Simulation summary

carbon (space group Fd-3m), W_C defect, net spin 0 μB at charge -2 and 1 μB at charge -3 by DD-r²SCAN + one-dimensional multiphonon theory with HSE06 coupling (remark: an unsure charge correction; the repulsion is overstated; depends on where the coupling is taken; such values missed their lab check badly, and real capture can be far faster) -> direct nonradiative multiphonon electron capture cross section at room temperature, initial charge state -2 2.4e-22 cm²
c-indium oxide, Te_O defect, net spin 1 μB at charge +1 and 0 μB at charge 0 by HISS + one-dimensional multiphonon theory with HSE06 coupling (remark: one charge is never the lowest (negative U); the host also self-traps holes; from an extrapolated curve; depends on where the coupling is taken; such values missed their lab check badly, and real capture can be far faster) -> hole capture cross-section σp at room temperature via direct multiphonon emission, defect charge q = 0 before capture 1.2e-21 cm²
hexagonal germanium dioxide, Mg_Ge defect, net spin 1 μB at charge +1 and 0 μB at charge 0 by HISS + one-dimensional multiphonon theory with HSE06 coupling (remark: it has rearranged away from the named sites; the same atoms are lower as another defect; from an extrapolated curve; such values missed their lab check badly, and real capture can be far faster) -> hole capture cross-section σp at room temperature via direct multiphonon emission, defect charge q = 0 before capture 5.4e-17 cm²
boron nitride (space group F-43m), B_N defect, net spin 1 μB at charge +1 and 2 μB at charge 0 by HISS + one-dimensional multiphonon theory with HSE06 coupling (remark: the spin is unsure; a lower electronic state was found; from an extrapolated curve; other routes probably dominate; such values missed their lab check badly, and real capture can be far faster) -> direct nonradiative multiphonon electron capture cross section at room temperature, initial charge state +1 1.8e-24 cm²
4H-silicon carbide (space group P6_3mc), V_C–P_C, on the quasi-cubic site of C and the quasi-cubic site of C, net spin 0 μB at charge +3 and 1 μB at charge +2 by r²SCAN + one-dimensional multiphonon theory with HSE06 coupling (remark: the pair isn't bound at some charges; the repulsion is overstated; such values missed their lab check badly, and real capture can be far faster) -> hole capture cross-section σp at room temperature via direct multiphonon emission, defect charge q = +2 before capture 2.9e-19 cm²
hexagonal lanthanum oxide (space group P-3m1), C_O defect, net spin 1 μB at charge +3 and 2 μB at charge +2, in a metastable form at charge +3 by DD-r²SCAN + one-dimensional multiphonon theory with HSE06 coupling (remark: one charge is never the lowest (negative U); the host also self-traps holes; from an extrapolated curve; such values missed their lab check badly, and real capture can be far faster) -> hole capture cross-section σp at room temperature via direct multiphonon emission, defect charge q = +2 before capture 1.1e-21 cm²
zinc-blende cadmium telluride (space group F-43m), Pd_Cd defect, net spin 2 μB at charge 0 and 1 μB at charge -1 by HSE06 + one-dimensional multiphonon theory (remark: from an extrapolated curve; other routes probably dominate; such values missed their lab check badly, and real capture can be far faster) -> hole capture cross-section σp at room temperature via direct multiphonon emission, defect charge q = -1 before capture 1.2e-19 cm², hole capture cross-section σp at 150 K via direct multiphonon emission, defect charge q = -1 before capture 1.2e-23 cm², hole capture cross-section σp at 450 K via direct multiphonon emission, defect charge q = -1 before capture 7.2e-18 cm², Cp (300 K, direct multiphonon capture, defect charge q = -1 before capture) 1.6e-12 cm³/s, Ea(σp) near 300 K, q = -1 before capture 0.30 eV
anatase TiO2 (space group I41/amd), N on O's site, net spin 0 μB at charge +5 and 1 μB at charge +4 by HSE06 + one-dimensional multiphonon theory (remark: it has rearranged away from the named sites; one charge is never the lowest (negative U); the host also self-traps holes; such values missed their lab check badly, and real capture can be far faster) -> hole capture cross-section σp at room temperature via direct multiphonon emission, defect charge q = +4 before capture 3.6e-20 cm², hole capture cross-section σp at 150 K via direct multiphonon emission, defect charge q = +4 before capture 2.2e-21 cm², hole capture cross-section σp at 450 K via direct multiphonon emission, defect charge q = +4 before capture 1.7e-19 cm², Cp (300 K, direct multiphonon capture, defect charge q = +4 before capture) 3.5e-13 cm³/s, Ea(σp) near 300 K, q = +4 before capture 0.10 eV
α-quartz silica, Na_i–Ge_Si, net spin 0 μB at charge +1 and 1 μB at charge 0, in a metastable form at charge 0 by r²SCAN + one-dimensional multiphonon theory with HSE06 coupling (remark: one charge is never the lowest (negative U); from an extrapolated curve; near or past the s-wave limit, so it only shows fast capture; such values missed their lab check badly, and real capture can be far faster) -> direct nonradiative multiphonon electron capture cross section at room temperature, initial charge state +1 7.4e-13 cm²
diamond cubic Si (space group Fd-3m), Zn on Si's site next to interstitial C, net spin 1 μB at charge -1 and 0 μB at charge -2, in a metastable form at charge -1 by HISS + one-dimensional multiphonon theory with HSE06 coupling (remark: the same atoms are lower as another defect; such values missed their lab check badly, and real capture can be far faster) -> direct nonradiative multiphonon electron capture cross section at room temperature, initial charge state -1 1.6e-16 cm²
sinoite (disilicon dinitride oxide), Sb_Si defect, net spin 1 μB at charge 0 and 0 μB at charge -1 by HISS + one-dimensional multiphonon theory with HSE06 coupling (remark: such values missed their lab check badly, and real capture can be far faster) -> direct nonradiative multiphonon electron capture cross section at room temperature, initial charge state 0 1.5e-22 cm²
zinc telluride (space group F-43m), V_Te defect, net spin 0 μB at charge +2 and 1 μB at charge +1 by HSE06 + one-dimensional multiphonon theory (remark: one charge is never the lowest (negative U); one vibration describes it poorly; such values missed their lab check badly, and real capture can be far faster) -> hole capture cross-section σp at room temperature via direct multiphonon emission, defect charge q = +1 before capture 5.9e-18 cm², hole capture cross-section σp at 150 K via direct multiphonon emission, defect charge q = +1 before capture 1.2e-19 cm², hole capture cross-section σp at 450 K via direct multiphonon emission, defect charge q = +1 before capture 2.4e-17 cm², Cp (300 K, direct multiphonon capture, defect charge q = +1 before capture) 8.1e-11 cm³/s, Ea(σp) near 300 K, q = +1 before capture 0.11 eV